Calculated properties

isolated slab with 5 metal-atom layers built from bulk antipolar Pbca Hf0.5Zr0.5O2 in the (100) orientation, 10.0 x 5.2 x 5.1 Å reference cell for hkl, interleaved Hf and Zr planes, uncovered surfaces
functional: HSE06 on r²SCAN+rVV10 geometries
remark: not checked against measurements; it may have no barrier to the lower form; only metastable
γ_surf (mean of both faces): 1.9 J/m2
relative energy ΔE referenced to monoclinic P21/c bulk: 691.1 meV per cation
absolute difference in E_vac between the top and bottom surfaces: 0.29 eV

non-crystalline In–Ga–Zn oxide with [In]:[Ga]:[Zn] = 1:3:6, Ga atom (bonded to 4 O; 3.66 Å from the defect) at an O vacancy holding one H (charge -1; as H on metal; the missing O was bonded to 1 Ga and 3 Zn; nearest metals Zn at 1.7 Å, Ga at 1.8 Å, Zn at 2.1 Å, Zn at 2.1 Å and Ga at 3.4 Å)
functional: DFT-r2SCAN
remark: not checked against measurements; a learned potential made the glass; it may ionize in a larger cell; metals trap two of the electrons, and in HSE06 such forms are almost never as stable as charge +1; without the cell's charged background, about 0.2 eV higher per unit of positive charge; with the core hole its sign may differ
ΔEB(Ga 1s, initial state) with respect to the pristine-film Ga average: 0.08 eV
initial-state chemical shift of the Ga 1s XPS binding energy from the same atom's defect-free value: -0.03 eV

pristine Cu(110) after an uptake of 11.2 Cl atoms nm⁻², recoil ejection of Cu from the surface, kick along the outward normal to the Cu atom, which has 3 Cu-Cu and 3 Cu-Cl bonds to the surface and lies 0.84 Å below the highest atom, 0.72 nm² cell at 0 K, one trajectory after a recoil of 4.862 eV, the departing fragment being the kicked atoms with any ligands that hung on them, less any that have broken away
functional: r²SCAN molecular dynamics
peak binding force on the escaping fragment: 2.19 eV/Å
rise of the departing fragment at the peak restoring force: 2.67 angstrom

amorphous SiOCN with 11 at.% H (Si40O40N18C10H14 model), reaction Si-N + HBr → Si-Br + H-N of one molecule with one Si-N bond, one selected typical bond of 1.74 Å, first shell of 3 O + 1 N around the attacked Si and 1 H + 2 Si around the departing N, where the angles to the bond are 107° and 139°
functional: PBE0-D3(BJ) on r²SCAN+rVV10 geometries
remark: barely checked against measurements; the glass is a bond-switching model; probably about 0.2 eV too low, to judge by coupled cluster on molecules; the attacked bond doesn't fully break
transition-state energy relative to the gas-phase molecule and pristine glass: 1.75 eV
transition-state energy above the molecule's lowest state beside the bond: 2.26 eV

ScF3(100) at its fivefold site, ligand transfer F* + HI → I* + HF, which hands I to a top Sc atom (originally bonded to 5 F), 1.62 nm² cell
functional: rev-vdW-DF2//r²SCAN+rVV10
remark: r2SCAN+rVV10 missed its lab check on barriers; a barrierless path may exist; a higher saddle may lie on the way; the saddle covers only a later part of the step; the saddle covers only part of the step; the saddle may be that of another motion
backward barrier from the adsorbed product state: 0.10 eV

bond scission of adsorbed CH3C(CH2)OH that gives CH3C(CH2)O* and H* on platinum (111)
functional: RPBE//rev-vdW-DF2
remark: not checked against measurements
reaction energy E_rxn, non-interacting separate adsorbates: 0.06 eV

reaction Ir(cyclo[CCHCHCHCH])* → Ir* + cyclo[CCHCHCHCH]* on Si-terminated IrSi(011) (axes b < a < c) precovered with 15.3 Si per nm², in-plane cell area 1.57 nm²
functional: r²SCAN+rVV10//rev-vdW-DF2
remark: the same calculation in rev-vdW-DF2 missed its lab check on clean surfaces' barriers; the saddle has no imaginary mode on a rigid slab; the layer is metastable
change in apparent activation energy relative to the clean surface, both measured from the gas phase: -1.76 eV

polar orthorhombic (Pca21) ZrO2 with Sr on 3.12% of the cation sites and Ta on 6.25% of the cation sites, stress-free, one quasi-random Zr29Ta2SrO64 cell, uniform polarization reversal with the polar and spacer layers swapping roles
functional: HSE06 on r²SCAN+rVV10 geometries
remark: not checked against measurements
energy barrier to polarisation reversal, ΔEb: 36.2 meV per formula unit